Er3SiSe2 [Immm] | r2SCAN | incompressibility: 81 GPa
(10-14) RbInO2 surface [R-3m] | the study of adsorption in HSE06+D4 (starting from r2SCAN's structures) | E_ads of CO (HSE06+D4): -1.01 eV
Ca2NiO3Br [P4/nmm] | r2SCAN+rVV10 | crystallographic density D_x: 4.32 g/cm³ | energy above the convex hull of competing phases: 27 meV/atom | cohesive energy of the solid: 5.08 eV per atom | density of states at the Fermi energy: 0.15 per eV per atom
KBeAlTe3 [C2/c] | r2SCAN+rVV10 | crystallographic density D_x: 4.14 g/cm³ | energy above the convex hull of competing phases: 23 meV/atom | cohesive energy of the solid: 3.44 eV per atom
Sb3AsS4Br3Cl [P1] | r2SCAN+rVV10 | atomic volume: 26 A^3/atom
AuMoN2 [P63/mmc] | PBEsol | total magnetic moment per atom: 0.0 μ_B/atom
BaBi2Ru8O24 [Cm] | r2SCAN+rVV10 | crystallographic density D_x: 6.28 g/cm³ | energy above the convex hull of competing phases: 33 meV/atom | cohesive energy of the solid: 4.96 eV per atom
Mg2SnI6 [R3m] | HSE06 | calculated band gap E_g: 3.0 eV
Sn3Ge19Si4 [P1] | HSE06 | calculated direct band gap: 1.21 eV | calculated E_g (with SOC): 1.12 eV
La3VO7 [P63] | HSE06 | calculated direct band gap: 4.26 eV | calculated E_g (with SOC): 4.26 eV
BaSc2RuSb [I4/mmm] | r2SCAN+rVV10 | atomic volume: 26 A^3/atom
BaSc4GeN3 [Cmcm] | r2SCAN | shear modulus G: 45 GPa | E: 107 GPa
Y2Fe3Si5 [P4/mnc] | r2SCAN | total magnetic moment per atom: 0.0 μ_B/atom
TaNb5HgBi [Cmcm] | r2SCAN | formation energy per atom: 0.0 eV per atom
ScHf2Ge4VSe12 [Pm] | r2SCAN+rVV10 | formation energy per atom: -0.9 eV per atom
GaB4As5 [I-4m2] | HSE06 | calculated band gap E_g: 1.1 eV